{"compound": "CuPd6AuSn4(10-10)", "space_group": "#164", "system": "3.9 Å thick film", "method": "HSE06", "remark": "doubtful: it includes the strain energy of another functional's geometry", "surface energy γ [J m⁻²]": 1.08}
{"compound": "Hf2Rh2Au(1 0 1)", "space_group": "#127", "system": "10.3 Å thick film", "method": "r2SCAN", "surface energy γ [J m⁻²]": 1.87}
{"compound": "YTlGeBr6", "space_group": "#149", "method": "PET-OMat-S (machine-learned potential)", "heat of formation [eV per atom]": -1.40}
{"compound": "CaNiRuGe2", "space_group": "I-4m2", "system": "(100) surface, 8.0 Å film", "method": "optB86b-vdW", "DOS near EF (about ±0.2 eV) [states/eV per atom]": 0.518}